Calculated properties

## ordered Ge0.25Si0.75O2 (space group C2), under biaxial strain of -2.4% in the (100) plane, other dimensions fixed
PBEsol+D3 results
calculated direct band gap: 4.820 eV

## MoSeTe, 2D form, isotropic in-plane strain of +3.6%
r²SCAN results
average distance from each atom to its closest neighbor: 2.621 angstrom
thickness between the outermost atoms: 3.527 angstrom
smallest first-neighbour distance of selenium: 2.554 angstrom
distance from selenium to the furthest atom in its first coordination sphere: 2.577 angstrom

## ZnCdAl (space group P4mm), [110] axis strained uniaxially by -2%
PBE+D3(BJ) results
mean density of states in a window of roughly ±0.2 eV centred on EF: 0.278 states/eV per atom
Fermi velocity averaged over the Fermi surface: 10.34 10⁵ m/s
strain energy per atom: 2.323 meV/atom
uniaxial stress (+ tensile, − compressive): -1.977 GPa

## ordered Sn0.25Si0.75 (space group R3m), [0001] axis strained uniaxially by +1.5%
GGA-PBE results
cell volume per atom: 24.2 A^3/atom